r2SCAN meta-GGA predicts that tetragonal YFeNiSi2 (yttrium iron nickel silicide) [I-4m2, tetragonal] has a nearest-neighbour bond length d(Fe–Si) of 2.30 Å, a nearest-neighbour bond length d(Ni–Si) of 2.30 Å and a nearest-neighbour bond length d(Y–Si) of 3.07 Å.

r2SCAN meta-GGA predicts that tetragonal VMn4Ga3 intermetallic [P4/mmm, tetragonal] (remark: metallic, and in good metals electrons carry most of the heat) has a K/G of 2.00, a longitudinal sound velocity v_L of 4.71 km s⁻¹, a transverse sound velocity of 2.58 km s⁻¹, an average sound speed v_avg of 2.88 km s⁻¹, a Debye temp. of 354 K and a κ_ph,min of 0.94 W/(m K).